We ran r²SCAN on Ag_{Mn} in cubic manganese nickel sulfide (MnNi3S4) (#215) (1 out of 4) (remark: doubtful) and found that its cell parameter a is 5.131 Å, its doped-site bond distance d_avg, averaged over the 4 nearest neighbours is 2.440 Å and its change in average atomic volume is 1.411 %.
We ran HSE on double perovskite strontium copper tungstate and found that its net spin moment is 0.10 μ_B/atom.
We ran r²SCAN+D3(BJ) on hexagonal tantalum molybdenum selenide (TaMo3Se8) (#187) and found that its E_f is -0.78 eV atom⁻¹.
We ran SevenNet-l3i5 (machine-learned potential) on O_{i}^{0} in orthorhombic hafnium niobium boride (HfNb2B4) (#71) (vs. pure elements, 35 atoms/cell) and found that its ΔEf is 0.12 eV.
When a hexagonal Mg-Ga compound MgGa(11-20) slab (#187) (slab thickness = 9.5 Å) is calculated with HSE12 (remark: doubtful), the DOS within ~0.2 eV of EF is 0.298 states/eV per atom.
We ran r²SCAN on a tetragonal Rh-Cu compound Rh8Cu(100) slab (#139) (slab thickness = 8.0 Å) and found that its theoretical energy gap is 0.00 eV.
We ran HSE on monoclinic ordered In0.1Ga0.1Al0.8As0.8Sb0.2 (#5) (remark: doubtful: it includes the strain energy of another functional's geometry) and found that its enthalpy of mixing ΔH_mix from the Imm2 end members GaAl4As4Sb and InAl4As4Sb is 0.698 meV/atom.
We ran GGA-PBEsol on a film with its surfaces parallel to the (010) planes of magnesium cadmium zinc telluride (MgCdZnTe3) (ca. 9 Å thick, in the ordered crystal's own setting) and found that its theoretical energy gap is 1.92 eV.
When trigonal Pt-Ag-Bi compound PtAgBi2 (#164) is calculated with PET-MAD-S 1.6 (machine-learned potential), the V/N is 24.6 A^3/atom.
When SrO3 (Aea2) is calculated with mBEEF (remark: doubtful: it includes the strain energy of another functional's geometry), the E_f is -1.63 eV atom⁻¹.
When Sn substituting for Si (site 5 of 5) in HfCo2NiSi5 (P3m1) (1 in 20) is calculated with rev-vdW-DF2, the DOS within ~0.4 eV of EF is 0.382 states/eV per atom.
We ran r²SCAN+D3(BJ) on trigonal ordered HfS0.25Se1.5Te0.25 (#156) and found that its cell parameter a is 3.759 Å and its unit-cell edge length c is 25.01 Å.
We ran HSE06+D3(BJ) on Sc_{Hf} in monoclinic hafnium trisulfide (#11) (1 out of 8) (remark: doubtful: it includes the strain energy of another functional's geometry) and found that its energy of substitution is 1.26 eV.
We ran HSE on the (100) surface of ZrMoSi (Pnma) (13.9 Å film) and found that its WF is 2.91 eV.
When monoclinic Hf2VS4Se2 (#12) is calculated with DFT-LDA, the net spin moment is 0.12 μ_B/atom.
When a monoclinic AgTeSe4(110) slab (#13) (slab thickness = 7.9 Å) is calculated with GGA-PBEsol, the average nearest-neighbor distance is 2.461 Å, the geometric slab thickness excluding atomic radii is 6.003 Å and the shortest nearest-neighbor distance is 2.350 Å.